First-principles data

## YCo2NiGa4 (R-3m, No. 166)
r2SCAN+rVV10 results
E_f: -0.37 eV/atom

## Co2Mo2Si3Ge (P4mm, No. 99)
PET-OMat-S (machine-learned potential) results
wavenumber of the lowest-lying optical phonon at the Brillouin zone centre (negative if imaginary): 60.39 cm^-1

## In2AgAu3Sn3 (P3m1, No. 156)
PET-OMat-S (machine-learned potential) results
arithmetic mean of the Voigt and Reuss shear moduli: 12.79 GPa
polycrystalline Young's modulus (Hill): 35.80 GPa
C11: 78.58 GPa
C12: 50.91 GPa
C13: 48.82 GPa
C33: 82.08 GPa

## ReMo3S7Se (P3m1, No. 156)
rVV10 results
wavenumber of the lowest-lying optical phonon at the Brillouin zone centre (negative if imaginary): 19.23 cm^-1